DFT (PBE) predicts that MgAs2O6 (P42/mnm) has a hole effective mass m_h* harmonically averaged over directions of 1.571 m₀.